According to HSE06, the C(i)^× defect in Cr5B2Ge (space group No. 140) (relative to the pure elements, supercell of 32 atoms) (remark: doubtful: it includes the strain energy of another functional's geometry) has a defect formation energy of 1.5 eV.
According to rev-vdW-DF2, the Vac(Pd)^× defect (site 1 of 4) in Pd9AuSn2 (space group No. 123) (relative to the pure elements, supercell of 24 atoms) (remark: doubtful: it includes the strain energy of another functional's geometry) has a defect formation energy of 1.2 eV.
According to r2SCAN+rVV10+SOC, a neutral V vacancy (site 2 of 4) in Hf3NbV8 (space group Cm) (36-atom cell, from the pure elements) (remark: doubtful: it includes the strain energy of another functional's geometry) has a defect formation energy of 2.1 eV.
According to rev-vdW-DF2, the Vac(S)^× defect (site 2 of 4) in WMo2S6 (space group No. 8) (relative to the pure elements, supercell of 36 atoms) (remark: doubtful: it includes the strain energy of another functional's geometry) has a defect formation energy of 3.2 eV.